* ScGaAl, thin film exposing the (001) face, approximately 8 Å thick, indexed in the unit cell of the ordered structure: GGA-PBEsol unit cell dimension a 4.052 Å, b lattice parameter 6.600 Å, average nearest-neighbor distance 2.643 Å, out-of-plane distance between the outermost atoms 6.612 Å
* GeSi₂ (Fmmm), substitutional arsenic on the germanium site (next to 2 Ge and 2 Si), substituted fraction x = 1/12: r²SCAN unit cell dimension a 3.895 Å, b lattice parameter 9.473 Å, unit-cell edge length c 28.83 Å, average distance from the dopant site to its 4 nearest neighbors 2.464 Å, volume change per atom 0.197 %
* Mg3Ru2Ga3 (P-62m): r²SCAN unit cell dimension a 7.077 Å, unit-cell edge length c 3.011 Å
* zinc-blende ZnS (F-43m), Co substituting for Zn, 25% Co: HSE unit cell dimension a 5.415 Å, average distance from the dopant site to its 4 nearest neighbors 2.333 Å, volume change per atom -0.565 %
* cubic Laves phase YCo₂: r²SCAN unit cell dimension a 7.177 Å [measured: a = 7.216 Å (Laves phase, X-ray powder diffraction)]
* CaLaIr (Pnma): r²SCAN unit cell dimension a 8.173 Å, b lattice parameter 4.469 Å, unit-cell edge length c 8.804 Å
* HfSeTe (C2/m), substitutional phosphorus on the selenium site, substituted fraction x = 1/12: r²SCAN+D3(BJ) unit cell dimension a 14.52 Å, b lattice parameter 3.841 Å, unit-cell edge length c 6.680 Å, average distance from the dopant site to its 3 nearest neighbors 2.507 Å, volume change per atom -1.024 %
* La4Br5Cl (C2/m): r²SCAN unit cell dimension a 18.70 Å, b lattice parameter 4.072 Å, unit-cell edge length c 8.668 Å, crystallographic density D_x 5.169 g/cm^3, average nearest-neighbor distance 2.944 Å, lattice parameter β (conventional cell) 105.3 degrees
* CaZn₆Ge₂ (P4/mmm): r²SCAN unit cell dimension a 4.041 Å, unit-cell edge length c 9.330 Å, crystallographic density D_x 6.297 g/cm^3, average nearest-neighbor distance 2.655 Å, mean bond length at the Zn site for 6-fold coordination 2.673 Å
* hexagonal PtSn: r²SCAN unit cell dimension a 4.137 Å, unit-cell edge length c 5.477 Å, crystallographic density D_x 12.84 g/cm^3, average nearest-neighbor distance 2.746 Å, mean bond length at the Pt site for 8-fold coordination 2.749 Å [measured: a = 4.1, c = 5.432 Å (niggliite), density 13.18 g/cm³ (niggliite, nickeline group)]
* Ti₃Ag₂ (I4/mmm), substitutional lead on the silver site, substituted fraction x = 1/18: r²SCAN unit cell dimension a 3.245 Å, unit-cell edge length c 16.29 Å, average distance from the dopant site to its 14 nearest neighbors 3.056 Å, volume change per atom 1.148 %
* NbWMoS₆ (P3m1): r²SCAN+D3(BJ) unit cell dimension a 3.224 Å, unit-cell edge length c 18.24 Å
* IrRh₂Co₄ (Imm2): GGA-PBEsol unit cell dimension a 2.602 Å, b lattice parameter 3.572 Å, unit-cell edge length c 18.01 Å, crystallographic density D_x 12.57 g/cm^3, average nearest-neighbor distance 2.473 Å, mean bond length at the Ir site for 12-fold coordination 2.603 Å
* In5Al2Sb7 (P1): r²SCAN unit cell dimension a 6.445 Å, b lattice parameter 7.886 Å, unit-cell edge length c 10.18 Å
* La₂Rh₃Zn (R3̄m): r²SCAN unit cell dimension a 5.736 Å, unit-cell edge length c 11.95 Å
* Ga₇AlP₂As₆ (R3m): r²SCAN unit cell dimension a 3.969 Å, unit-cell edge length c 77.81 Å
* cesium tetrachloroplatinate (P4/mmm), substitutional gallium on the platinum site, substituted fraction x = 1/4: HSE unit cell dimension a 7.648 Å, unit-cell edge length c 4.683 Å, average distance from the dopant site to its 4 nearest neighbors 2.484 Å, volume change per atom 1.493 %
* Cd₇HgSe₇Te (P3m1), substitutional lithium on the cadmium site (site 1 of 7), substituted fraction x = 1/21: r²SCAN unit cell dimension a 4.359 Å, unit-cell edge length c 28.61 Å, average distance from the dopant site to its 4 nearest neighbors 2.566 Å, volume change per atom -0.998 %
* V₃Mo₅ (P4/mmm), substitutional titanium on the vanadium site (site 2 of 2), doped with 8.33% titanium: r²SCAN unit cell dimension a 3.090 Å, unit-cell edge length c 12.33 Å, average distance from the dopant site to its 8 nearest neighbors 2.695 Å, volume change per atom 0.505 %
* CdZnTe₂ (Cm), substitutional lithium on the zinc site (site 3 of 4), substituted fraction x = 1/12: r²SCAN unit cell dimension a 7.752 Å, b lattice parameter 4.478 Å, unit-cell edge length c 29.52 Å, average distance from the dopant site to its 4 nearest neighbors 2.750 Å, volume change per atom 0.146 %
* BaAgF₅ (P1̄): r²SCAN unit cell dimension a 4.357 Å, b lattice parameter 6.838 Å, unit-cell edge length c 7.680 Å
* HgZn₂S₂Se (R3m): HSE unit cell dimension a 3.985 Å, unit-cell edge length c 29.94 Å, crystallographic density D_x 5.739 g/cm^3, average nearest-neighbor distance 2.416 Å, shortest nearest-neighbor distance 2.352 Å
* Nb₂Ru₃In (P4/mmm): r²SCAN unit cell dimension a 3.185 Å, unit-cell edge length c 9.475 Å
* CuMnFe4O8 (F-43m): r²SCAN unit cell dimension a 8.469 Å